{"formula": "zinc-blende SnGe", "xc": "revTPSS", "remark": "doubtful", "density of electronic states g(E) within roughly 0.2 eV on either side of the Fermi level [states/eV per atom]": 0.037}
{"formula": "PtRu3", "sg": "R-3m", "case": "uniaxially strained by -4.5% along [1-100]", "xc": "DFT (PBE)", "density of electronic states g(E) within roughly 0.2 eV on either side of the Fermi level [states/eV per atom]": 1.043, "average Fermi velocity [10⁵ m/s]": 5.012, "E_strained − E_unstrained [meV/atom]": 47.65, "uniaxial stress (tension positive) [GPa]": -24.02}
{"formula": "BeHg2Zn", "sg": "P2_1", "case": "uniaxially strained by -1.5% along [001]", "xc": "DFT (PBEsol)", "density of electronic states g(E) within roughly 0.2 eV on either side of the Fermi level [states/eV per atom]": 0.283, "E_strained − E_unstrained [meV/atom]": 0.424, "uniaxial stress (tension positive) [GPa]": -0.411}
{"formula": "Ge3C", "sg": "P3m1", "xc": "PBEsol+D3+SOC", "density of electronic states g(E) within roughly 0.2 eV on either side of the Fermi level [states/eV per atom]": 0.148}
{"formula": "FeMn3", "sg": "Pmmm", "xc": "DFT (PBEsol)", "remark": "doubtful", "density of electronic states g(E) within roughly 0.2 eV on either side of the Fermi level [states/eV per atom]": 1.565, "average Fermi velocity [10⁵ m/s]": 2.691}
{"formula": "CoCuAl3", "sg": "I4mm", "case": "biaxial ε∥ = -2%, (001) plane", "xc": "DFT (PBEsol)", "density of electronic states g(E) within roughly 0.2 eV on either side of the Fermi level [states/eV per atom]": 0.479, "direction-averaged in-plane stress σip (positive for tension) [GPa]": -2.517}
{"formula": "ZrTi3N4", "sg": "Cmmm", "case": "biaxial ε∥ = +1.6%, (001) plane", "xc": "DFT-LDA", "density of electronic states g(E) within roughly 0.2 eV on either side of the Fermi level [states/eV per atom]": 0.436}
{"formula": "RuNbN2", "sg": "I4_1/amd", "case": "keeping the TiNbN2 lattice", "xc": "DFT (PBE)", "density of electronic states g(E) within roughly 0.2 eV on either side of the Fermi level [states/eV per atom]": 0.625}
{"formula": "In2AlN2Sb", "sg": "Imm2", "xc": "r2SCAN meta-GGA", "density of electronic states g(E) within roughly 0.2 eV on either side of the Fermi level [states/eV per atom]": 0.194}
{"formula": "CuPt", "sg": "P4/mmm", "case": "P = 4.5 GPa", "xc": "vdW-DF2", "remark": "doubtful", "density of electronic states g(E) within roughly 0.2 eV on either side of the Fermi level [states/eV per atom]": 0.817}
{"formula": "TiGe", "sg": "I-4m2", "xc": "r2SCAN+SOC", "density of electronic states g(E) within roughly 0.2 eV on either side of the Fermi level [states/eV per atom]": 0.298}
{"formula": "HfZrTiN3", "sg": "I4mm", "xc": "DFT (PBE)", "density of electronic states g(E) within roughly 0.2 eV on either side of the Fermi level [states/eV per atom]": 0.347}
{"formula": "W", "sg": "Im-3m", "xc": "SCAN", "density of electronic states g(E) within roughly 0.2 eV on either side of the Fermi level [states/eV per atom]": 0.408, "average Fermi velocity [10⁵ m/s]": 9.035, "Voigt–Reuss–Hill shear modulus [GPa]": 156.1, "polycrystalline Young's modulus (Hill) [GPa]": 406.4, "elastic stiffness constant C11 [GPa]": 590.3, "elastic stiffness constant C12 [GPa]": 216.5, "observed": "shear modulus 153 GPa (bcc), Young's modulus 407 GPa (bcc, 298 K), C11 501 GPa (cubic, single crystal, 293 K), C12 205 GPa (single crystal, 293 K)"}
{"formula": "WSiC2", "sg": "I-42d", "case": "biaxial ε∥ = +1%, (001) plane", "xc": "r2SCAN meta-GGA", "density of electronic states g(E) within roughly 0.2 eV on either side of the Fermi level [states/eV per atom]": 0.639}
{"formula": "ScNbSe4", "sg": "P-6m2", "xc": "LDA (VWN)", "density of electronic states g(E) within roughly 0.2 eV on either side of the Fermi level [states/eV per atom]": 1.031}
{"formula": "NbMo3C2N2", "sg": "Pm", "xc": "DFT-LDA", "density of electronic states g(E) within roughly 0.2 eV on either side of the Fermi level [states/eV per atom]": 0.242}
{"formula": "Sn3Bi2", "sg": "P-3m1", "xc": "DFT (PBEsol)", "remark": "doubtful", "density of electronic states g(E) within roughly 0.2 eV on either side of the Fermi level [states/eV per atom]": 0.438}
{"formula": "AgInPCl", "sg": "P-6m2", "case": "P = 6 GPa", "xc": "DFT (PBE)", "density of electronic states g(E) within roughly 0.2 eV on either side of the Fermi level [states/eV per atom]": 0.462, "average Fermi velocity [10⁵ m/s]": 5.549}
{"formula": "A15 Nb3Sn", "sg": "Pm-3n", "case": "at 9 GPa", "xc": "DFT (PBEsol)", "density of electronic states g(E) within roughly 0.2 eV on either side of the Fermi level [states/eV per atom]": 1.388}
{"formula": "CuIn", "sg": "R-3m", "case": "at 5 GPa", "xc": "r2SCAN meta-GGA", "density of electronic states g(E) within roughly 0.2 eV on either side of the Fermi level [states/eV per atom]": 0.335, "average Fermi velocity [10⁵ m/s]": 12.51}
{"formula": "VMoS2Se2", "sg": "P-6m2", "xc": "DFT (PBE)", "density of electronic states g(E) within roughly 0.2 eV on either side of the Fermi level [states/eV per atom]": 0.212, "spin polarization near EF [%]": -7.00, "maximum spin magnetic moment on a single atom [μB]": 1.004}
{"formula": "Hf2TiN3", "sg": "I4/mmm", "xc": "DFT (PBEsol)", "density of electronic states g(E) within roughly 0.2 eV on either side of the Fermi level [states/eV per atom]": 0.339, "Drude plasma energy ħω_p averaged over directions [eV]": 7.208, "basal-plane Drude plasma energy ħω_p [eV]": 8.285, "Drude plasma frequency for light polarized along c [eV]": 4.311, "orientation-averaged ρλ product [10⁻¹⁶ Ω m²]": 7.835, "ρ0λ within the basal plane [10⁻¹⁶ Ω m²]": 6.141}
{"formula": "Au3Ag3Sn2", "sg": "Pmm2", "case": "uniaxially strained by +1.6% along [010]", "xc": "DFT-LDA", "remark": "doubtful", "density of electronic states g(E) within roughly 0.2 eV on either side of the Fermi level [states/eV per atom]": 0.294}
{"formula": "NbSiC2", "sg": "P3m1", "case": "biaxial ε∥ = +1.2%, (11-20) plane", "xc": "DFT (PBE)", "density of electronic states g(E) within roughly 0.2 eV on either side of the Fermi level [states/eV per atom]": 0.263, "E_strained − E_unstrained [meV/atom]": 4.452, "direction-averaged in-plane stress σip (positive for tension) [GPa]": 4.770}
{"formula": "CoPdB", "sg": "Ima2", "xc": "DFT (PBEsol)", "density of electronic states g(E) within roughly 0.2 eV on either side of the Fermi level [states/eV per atom]": 0.945, "spin polarization near EF [%]": -43.76, "maximum spin magnetic moment on a single atom [μB]": 0.686}
{"formula": "CaIrSi3", "sg": "I4mm", "xc": "DFT-LDA", "density of electronic states g(E) within roughly 0.2 eV on either side of the Fermi level [states/eV per atom]": 0.376}
{"formula": "TiTa2NbC4", "sg": "C2/m", "xc": "r2SCAN meta-GGA", "density of electronic states g(E) within roughly 0.2 eV on either side of the Fermi level [states/eV per atom]": 0.311}
{"formula": "SrNi2As2", "sg": "I4/mmm", "xc": "DFT (PBEsol)", "density of electronic states g(E) within roughly 0.2 eV on either side of the Fermi level [states/eV per atom]": 0.618}
{"formula": "Co3PdB2", "sg": "Fmm2", "case": "uniaxially strained by +1.5% along [001]", "xc": "RPBE", "density of electronic states g(E) within roughly 0.2 eV on either side of the Fermi level [states/eV per atom]": 1.168, "spin polarization near EF [%]": -58.01, "maximum spin magnetic moment on a single atom [μB]": 1.084}
{"formula": "Sr2Ga3Al5", "sg": "P2", "case": "P = 1 GPa", "xc": "PBE+D3(BJ)", "density of electronic states g(E) within roughly 0.2 eV on either side of the Fermi level [states/eV per atom]": 0.224}
{"formula": "SnGe3", "sg": "P6_3mc", "case": "uniaxially strained by +1.5% along [0001]", "xc": "r2SCAN meta-GGA", "density of electronic states g(E) within roughly 0.2 eV on either side of the Fermi level [states/eV per atom]": 0.038, "E_strained − E_unstrained [meV/atom]": 2.158, "uniaxial stress (tension positive) [GPa]": 1.924}
{"formula": "Ge2SiC", "sg": "P3m1", "case": "biaxial ε∥ = +1.5%, (0001) plane", "xc": "RPBE", "remark": "doubtful", "density of electronic states g(E) within roughly 0.2 eV on either side of the Fermi level [states/eV per atom]": 0.102}